DFT results

Q: What does r2SCAN+rVV10 give for CGaNZr (space group R3m)?
A: The average volume per atom is 12.6 Å3/atom.

Q: What does PBEsol+DMFT give for MnO3Sr2 (space group C2/m)?
A: The largest paramagnetic-state d-shell local moment at long times is 4.569 μB and the largest unscreened (instantaneous) d-shell local moment is 4.613 μB.

Q: What does optB88-vdW give for FeLa3Sb (space group P4mm)?
A: The formation energy is -0.54 eV per atom.

Q: What does r2SCAN+D4 give for GaLi2LuS4 (space group I-4)?
A: The static dielectric constant ε_0 is 7.0.

Task: estimate the PBEsol result for Sb3GaPAs3 (space group R3m) (remark: doubtful).
Answer: c lattice constant 56.85 Å

Q: What does LDA give for Ga3InSb4Se4 (space group Cm)?
A: The average volume per atom is 28.9 Å3/atom.

Task: estimate the PBEsol+DMFT result for MoPtSe4 (space group P-6m2).
Answer: largest paramagnetic-state d-shell local moment at long times 0.084 μB, largest unscreened (instantaneous) d-shell local moment 1.772 μB and m*/m_band 1.007

Task: estimate the mBEEF result for F6Li2Si (space group P-31m) (remark: doubtful: it includes the strain energy of another functional's geometry).
Answer: formation energy -3.32 eV per atom
Measurements on F6Li2Si (P321) find a formation enthalpy of -2880 kJ/mol, or -3.317 eV/atom (298.15 K).